Calculated properties

gallium vanadium oxide Ga₂V₃O₈ (space group No. 64), (021) surface, terminated by 2 Ga over 6 O by r2SCAN -> work function Φ 5.2 eV
Ca2RhCuIn (space group Imm2), (011) surface, ending in Ca over Cu by r2SCAN -> work function Φ 2.9 eV
Y-Ir-In compound Y₄IrIn (space group No. 216), (100) surface, terminated by 2 In over Y by r2SCAN -> work function Φ 3.7 eV
palladium phosphide PdP₂ (space group No. 15), (110) surface, terminated by a half layer of P over P and Pd by r2SCAN -> work function Φ 5.4 eV
Fe3O4 (space group Imma), (110) surface, ending in half a plane of Fe over Fe2O4 by r2SCAN -> work function Φ 4.0 eV; vs expt.: Fe3O4 (magnetite, Fd-3m): work function 5.2 eV (approximate value)
lanthanum platinum germanide La₂Pt₃Ge (space group No. 25), (111) surface, terminated by Pt over Pt and 2 La by r2SCAN -> work function Φ 3.5 eV
barium magnesium germanide BaMg₃Ge₂ (space group No. 12), (001) surface, terminated by a half layer of Mg over Mg and Ge by r2SCAN -> work function Φ 3.6 eV
scandium rhodium carbide ScRh₃C (space group No. 221), (111) surface, terminated by C over ScRh₃ by r2SCAN -> work function Φ 4.8 eV